Simulation summary

When cleavage on the (0001) plane of TaN (space group P-62m) (ε-phase structure, a cut that shares one atomic plane's atoms between the two sides, with N outermost on one side and Ta and N on the other) is calculated with DFT (r2SCAN), the longitudinal elastic stiffness along the plane's normal is 695 GPa.